Calculated properties

crystal & system & method & remark & result \\
\hline
amorphous In-Ga oxide (In:Ga = 1:5) & Ga atom (bonded to 5 O; 3.92 Å from the defect) at an O vacancy (charge 0; the missing O was bonded to 1 In and 2 Ga; nearest metals Ga at 1.4 Å, In at 1.7 Å, Ga at 2.6 Å, Ga at 3.5 Å and Ga at 3.5 Å) & DFT-r2SCAN & such values missed their lab check; a learned potential made the glass; includes a lasting rearrangement of the glass & quadrupole coupling C_Q of ⁷¹Ga 16.5 MHz; field-gradient asymmetry η 0.14 \\
amorphous Ga-Zn oxide (Ga:Zn = 5:1) & Ga atom (bonded to 4 O; 3.31 Å from the defect) at an O vacancy with one H 2.2 Å away (charge -1; as H on metal; the missing O was bonded to 2 Ga and 1 Zn; the metals nearest to the vacant site are Ga at 1.6 Å, Ga at 1.7 Å, Zn at 2.4 Å, Ga at 3.0 Å and Ga at 3.1 Å) & LAK on r2SCAN geometries & such values missed their lab check; a learned potential made the glass; metals trap two of the electrons & quadrupole coupling C_Q of ⁷¹Ga 18.3 MHz \\
amorphous gallium-zinc oxide (2:1 Ga:Zn) & Ga atom (with a share of the trapped electrons; neighbours O at 1.87, 1.91 and 2.01 Å; nearest metal Ga at 2.43 Å; 1.79 Å from the defect) at an O vacancy (charge 0; the missing O was bonded to 2 Ga and 2 Zn; nearest metals Ga at 1.6 Å, Ga at 1.8 Å, Zn at 2.5 Å, Zn at 2.6 Å and Zn at 2.8 Å) & DFT-r2SCAN & such values missed their lab check; a learned potential made the glass & quadrupole coupling C_Q of ⁷¹Ga -28.6 MHz; field-gradient asymmetry η 0.62 \\